With HSE06, we obtain for TbMoO4F in P21/c (temperature: 300) a κ$_{L}$ along c at 300 K (HSE06, phonon BTE) of 2.61 W/mK.